Computed values

WSiC2 [P6_3mc, #186] was studied in revPBE, where its DOS within ~0.2 eV of EF equals 0.351 states/eV per atom.